Calculated properties

rev-vdW-DF2 predicts that BH2OH adsorbed on the Mo(321) surface has a shortest bond from adsorbate B to surface Mo of 2.40 Å, a shortest bond from adsorbate H to surface Mo of 1.92 Å, a shortest bond from adsorbate O to surface Mo of 2.39 Å, a B-H bond length within the adsorbate of 1.31 Å, a B-O bond length within the adsorbate of 1.54 Å and a O-H bond length within the adsorbate of 0.98 Å.